First-principles data

compound, symmetry, functional, result
Rb3Rh2O4, Cmcm, r2SCAN, V_zz at the O nucleus -5.44 ×10²¹ V/m²; EFG asymmetry parameter η at the O site 0.72; absolute value of eQV_zz/h at the oxygen nucleus 3.37 MHz; highest ν_NQR(O) 0.933 MHz
La2Ir3PtAs4, P-4m2, r2SCAN, V_zz at the La nucleus 1.15 ×10²¹ V/m²; EFG asymmetry parameter η at the La site 0.82; absolute value of eQV_zz/h at the lanthanum nucleus 5.73 MHz; highest ν_NQR(La) 1.14 MHz
Sr4LaTi5O15, C2/m, r2SCAN+U, V_zz at the La nucleus -1.81 ×10²¹ V/m²; EFG asymmetry parameter η at the La site 0.75; absolute value of eQV_zz/h at the lanthanum nucleus 9.01 MHz; highest ν_NQR(La) 1.82 MHz
Ca4ZnFe3Si8O24, P2, r2SCAN+U, V_zz at the Zn nucleus 1.27 ×10²¹ V/m²; EFG asymmetry parameter η at the Zn site 0.03; absolute value of eQV_zz/h at the zinc nucleus 3.74 MHz; highest ν_NQR(Zn) 1.12 MHz
Pa2SnS6, C2/c, r2SCAN+rVV10, V_zz at the Pa nucleus 16.1 ×10²¹ V/m²; EFG asymmetry parameter η at the Pa site 0.23; V_zz at the Sn nucleus 4.65 ×10²¹ V/m²; EFG asymmetry parameter η at the Sn site 0.08
Dy2OSeF2, P63/m, r2SCAN, V_zz at the O nucleus 1.33 ×10²¹ V/m²; EFG asymmetry parameter η at the O site 0.14; absolute value of eQV_zz/h at the oxygen nucleus 0.825 MHz; highest ν_NQR(O) 0.246 MHz; V_zz at the Se nucleus -5.14 ×10²¹ V/m²; EFG asymmetry parameter η at the Se site 0.53
Sr2Rh3CuGa4, P-4m2, r2SCAN, V_zz at the Sr nucleus 1.64 ×10²¹ V/m²; EFG asymmetry parameter η at the Sr site 0.92; absolute value of eQV_zz/h at the strontium nucleus 12.1 MHz; highest ν_NQR(Sr) 1.87 MHz; V_zz at the Cu nucleus 4.83 ×10²¹ V/m²; EFG asymmetry parameter η at the Cu site 0.00
Ni6BP2, P-62m, r2SCAN, V_zz at the B nucleus -0.38 ×10²¹ V/m²; EFG asymmetry parameter η at the B site 0.00; absolute value of eQV_zz/h at the boron nucleus 0.370 MHz; highest ν_NQR(B) 0.185 MHz; V_zz at the P nucleus 2.26 ×10²¹ V/m²; EFG asymmetry parameter η at the P site 0.00
Tl4CdV5O15Cl, P4, r2SCAN, V_zz at the Tl nucleus -8.27 ×10²¹ V/m²; EFG asymmetry parameter η at the Tl site 0.41; V_zz at the Cd nucleus 9.11 ×10²¹ V/m²; EFG asymmetry parameter η at the Cd site 0.00; V_zz at the Cl nucleus 7.58 ×10²¹ V/m²; EFG asymmetry parameter η at the Cl site 0.00
Sr2Pd3Al4Ge, P-4m2, r2SCAN, V_zz at the Sr nucleus -2.61 ×10²¹ V/m²; EFG asymmetry parameter η at the Sr site 0.95; absolute value of eQV_zz/h at the strontium nucleus 19.3 MHz; highest ν_NQR(Sr) 2.97 MHz; V_zz at the Ge nucleus -11.9 ×10²¹ V/m²; EFG asymmetry parameter η at the Ge site 0.00
arsenic triiodide, R-3, r2SCAN+rVV10, V_zz at the As nucleus -2.84 ×10²¹ V/m²; EFG asymmetry parameter η at the As site 0.00; absolute value of eQV_zz/h at the arsenic nucleus 21.3 MHz; highest ν_NQR(As) 10.7 MHz; V_zz at the I nucleus 61.1 ×10²¹ V/m²; EFG asymmetry parameter η at the I site 0.61
CuIrAsO6, C2/c, r2SCAN+U, V_zz at the Cu nucleus -20.8 ×10²¹ V/m²; EFG asymmetry parameter η at the Cu site 0.16; absolute value of eQV_zz/h at the copper nucleus 110 MHz; highest ν_NQR(Cu) 55.5 MHz; V_zz at the As nucleus 3.12 ×10²¹ V/m²; EFG asymmetry parameter η at the As site 0.17
calcium fluoroberyllate, I41/amd, r2SCAN, V_zz at the Ca nucleus -0.36 ×10²¹ V/m²; EFG asymmetry parameter η at the Ca site 0.00; absolute value of eQV_zz/h at the calcium nucleus 0.355 MHz; highest ν_NQR(Ca) 0.076 MHz; V_zz at the Be nucleus -0.052 ×10²¹ V/m²; EFG asymmetry parameter η at the Be site 0.00
Sc3InCN, P-3m1, r2SCAN, V_zz at the N nucleus 0.13 ×10²¹ V/m²; EFG asymmetry parameter η at the N site 0.00; absolute value of eQV_zz/h at the nitrogen nucleus 0.065 MHz; highest ν_NQR(N) 0.049 MHz
nickel tetrafluoride, C2/m, r2SCAN+U+rVV10, V_zz at the Ni nucleus 0.26 ×10²¹ V/m²; EFG asymmetry parameter η at the Ni site 0.29; absolute value of eQV_zz/h at the nickel nucleus 1.03 MHz; highest ν_NQR(Ni) 0.523 MHz
Gd3Si2S8At, C2/c, r2SCAN, V_zz at the Si nucleus -1.05 ×10²¹ V/m²; EFG asymmetry parameter η at the Si site 0.36; V_zz at the At nucleus -53.3 ×10²¹ V/m²; EFG asymmetry parameter η at the At site 0.28
Ba2Pt2Zn, Immm, r2SCAN, V_zz at the Ba nucleus 9.07 ×10²¹ V/m²; EFG asymmetry parameter η at the Ba site 0.95; absolute value of eQV_zz/h at the barium nucleus 51.7 MHz; highest ν_NQR(Ba) 29.5 MHz; V_zz at the Zn nucleus 9.18 ×10²¹ V/m²; EFG asymmetry parameter η at the Zn site 0.76
CaMg7, P-6m2, r2SCAN, V_zz at the Ca nucleus 0.98 ×10²¹ V/m²; EFG asymmetry parameter η at the Ca site 0.00; absolute value of eQV_zz/h at the calcium nucleus 0.963 MHz; highest ν_NQR(Ca) 0.206 MHz
RaCuAmO2(BO3), P4bm, r2SCAN+U, V_zz at the B nucleus 2.75 ×10²¹ V/m²; EFG asymmetry parameter η at the B site 0.01; absolute value of eQV_zz/h at the boron nucleus 2.70 MHz; highest ν_NQR(B) 1.35 MHz
CsYMo2O8, P2/c, r2SCAN, V_zz at the Mo nucleus -8.02 ×10²¹ V/m²; EFG asymmetry parameter η at the Mo site 0.41; absolute value of eQV_zz/h at the molybdenum nucleus 4.27 MHz; highest ν_NQR(Mo) 1.24 MHz
BiPd2Se3, P-3m1, r2SCAN, V_zz at the Bi nucleus -1.40 ×10²¹ V/m²; EFG asymmetry parameter η at the Bi site 0.00; absolute value of eQV_zz/h at the bismuth nucleus 14.2 MHz; highest ν_NQR(Bi) 2.37 MHz; V_zz at the Se nucleus -6.35 ×10²¹ V/m²; EFG asymmetry parameter η at the Se site 0.27
PdTiO4, I41md, r2SCAN, V_zz at the Ti nucleus -2.88 ×10²¹ V/m²; EFG asymmetry parameter η at the Ti site 0.60; absolute value of eQV_zz/h at the titanium nucleus 17.2 MHz; highest ν_NQR(Ti) 3.55 MHz
ordered LaIn0.75Ga0.25, Pmm2, r2SCAN, V_zz at the Ga nucleus 3.68 ×10²¹ V/m²; EFG asymmetry parameter η at the Ga site 0.99; absolute value of eQV_zz/h at the gallium nucleus 15.2 MHz; highest ν_NQR(Ga) 8.75 MHz
Hf2ZrBi, P21/m, r2SCAN, V_zz at the Zr nucleus -9.70 ×10²¹ V/m²; EFG asymmetry parameter η at the Zr site 0.18; absolute value of eQV_zz/h at the zirconium nucleus 41.3 MHz; highest ν_NQR(Zr) 12.3 MHz; V_zz at the Bi nucleus 3.64 ×10²¹ V/m²; EFG asymmetry parameter η at the Bi site 0.38
PbAcO2Cl, I4mm, r2SCAN+rVV10, V_zz at the Pb nucleus -15.0 ×10²¹ V/m²; EFG asymmetry parameter η at the Pb site 0.00; V_zz at the Ac nucleus 22.2 ×10²¹ V/m²; EFG asymmetry parameter η at the Ac site 0.00; V_zz at the O nucleus 4.35 ×10²¹ V/m²; EFG asymmetry parameter η at the O site 0.88
Sc2MgAu, P4/mmm, r2SCAN, V_zz at the Sc nucleus 0.78 ×10²¹ V/m²; EFG asymmetry parameter η at the Sc site 0.00; absolute value of eQV_zz/h at the scandium nucleus 4.17 MHz; highest ν_NQR(Sc) 0.894 MHz; V_zz at the Mg nucleus 1.07 ×10²¹ V/m²; EFG asymmetry parameter η at the Mg site 0.00
LaY2Ag2, Cmcm, r2SCAN, V_zz at the La nucleus 6.90 ×10²¹ V/m²; EFG asymmetry parameter η at the La site 0.48; absolute value of eQV_zz/h at the lanthanum nucleus 34.4 MHz; highest ν_NQR(La) 7.19 MHz
Ta2NbRu, P4/mmm, r2SCAN, V_zz at the Ta nucleus 1.55 ×10²¹ V/m²; EFG asymmetry parameter η at the Ta site 0.00; absolute value of eQV_zz/h at the tantalum nucleus 119 MHz; highest ν_NQR(Ta) 25.4 MHz; V_zz at the Nb nucleus 9.94 ×10²¹ V/m²; EFG asymmetry parameter η at the Nb site 0.00
KPbBrF2, Cmcm, r2SCAN, V_zz at the Br nucleus 0.80 ×10²¹ V/m²; EFG asymmetry parameter η at the Br site 0.27; absolute value of eQV_zz/h at the bromine nucleus 5.97 MHz; highest ν_NQR(Br) 3.02 MHz; V_zz at the F nucleus 4.84 ×10²¹ V/m²; EFG asymmetry parameter η at the F site 0.61
Ba2YOsO6, Fm-3m, r2SCAN, V_zz at the Ba nucleus 0.145 ×10²¹ V/m²; EFG asymmetry parameter η at the Ba site 0.00; absolute value of eQV_zz/h at the barium nucleus 0.826 MHz; highest ν_NQR(Ba) 0.413 MHz; V_zz at the Y nucleus -0.25 ×10²¹ V/m²; EFG asymmetry parameter η at the Y site 0.00
hexagonal potassium hexafluorosilicate, -, r2SCAN, V_zz at the Si nucleus 0.104 ×10²¹ V/m²; EFG asymmetry parameter η at the Si site 0.00
GeIrSe4, C2/m, r2SCAN+rVV10, V_zz at the Ge nucleus -4.60 ×10²¹ V/m²; EFG asymmetry parameter η at the Ge site 0.52; absolute value of eQV_zz/h at the germanium nucleus 21.8 MHz; highest ν_NQR(Ge) 3.55 MHz